First-principles data

Compound & Symmetry & System & Theory & Remark & Result \\
\hline
monoclinic Co3 Ni2 Pt4 & C2/m, #12 & (001)-oriented surface, 15.0-Å-thick slab & HSE06 & - & density of states N(E) averaged over approximately E_F ± 0.2 eV 0.263 states/eV per atom; spin polarization ratio near the Fermi energy -24.36 %; maximum atom-resolved spin moment 2.521 μ_B \\
Pd1 Sc1 Si1 & - & (112̄0) thin film, thickness: approx. 11 Å, indexing: ordered cell, substitution: Au for outermost Pd & r2SCAN & - & density of states N(E) averaged over approximately E_F ± 0.2 eV 0.497 states/eV per atom \\
tetragonal Li1 N2 U1 & I4₁/amd, #141 & (001)-oriented surface, 11.0-Å-thick slab & PBEsol & - & density of states N(E) averaged over approximately E_F ± 0.2 eV 0.999 states/eV per atom; spin polarization ratio near the Fermi energy 96.63 %; maximum atom-resolved spin moment 0.870 μ_B \\
monoclinic Cd4 S1 Se3 & C2/m, #12 & (010)-oriented surface, 9.8-Å-thick slab & MS0 & - & density of states N(E) averaged over approximately E_F ± 0.2 eV 0.158 states/eV per atom \\
orthorhombic B2 Ca1 Ir2 & Fddd, #70 & (010)-oriented surface, 6.9-Å-thick slab & HSE06 & - & density of states N(E) averaged over approximately E_F ± 0.2 eV 0.285 states/eV per atom \\
BaMgPdAl & R3m & (11-20) surface, 4.5 Å film & r²SCAN+SOC & - & density of states N(E) averaged over approximately E_F ± 0.2 eV 0.985 states/eV per atom \\
MoPt & P4/mmm & (101) surface, 6.8 Å film & HSE06 & - & density of states N(E) averaged over approximately E_F ± 0.2 eV 0.803 states/eV per atom \\
orthorhombic Mg1 Ni1 Si1 & Pnma, #62 & (110)-oriented surface, 10.1-Å-thick slab & LDA & - & density of states N(E) averaged over approximately E_F ± 0.2 eV 0.474 states/eV per atom \\
monoclinic C3 Ti2 V2 & C2/m, #12 & (001)-oriented surface, 14.8-Å-thick slab & r2SCAN & doubtful: the cells may be in different spin or electronic states, so their differences needn't come from the stated change & density of states N(E) averaged over approximately E_F ± 0.2 eV 0.418 states/eV per atom \\
tetragonal Al4 In1 Rh5 & P4/mmm, #123 & - & optB86b-vdW & - & density of states N(E) averaged over approximately E_F ± 0.2 eV 0.283 states/eV per atom \\
trigonal La1 N1 O2 Sc2 & P3̄m1, #164 & (112̄0)-oriented surface, 8.0-Å-thick slab & PBEsol & - & density of states N(E) averaged over approximately E_F ± 0.2 eV 0.466 states/eV per atom \\
Ag5Se4 & I4/m & (001) surface, 8.6 Å film & r2SCAN & doubtful & density of states N(E) averaged over approximately E_F ± 0.2 eV 0.356 states/eV per atom \\